First-principles data

formula & space group & method & remark & energy relative to the composition-weighted average of Rb$_2$SbF$_5$ and Cs$_2$SbF$_5$ in their Cmcm forms [meV/atom] \\
\hline
CsRbSbF$_5$ & Amm2 & DFT-LDA & doubtful: it includes the strain energy of another functional's geometry & 6.040 \\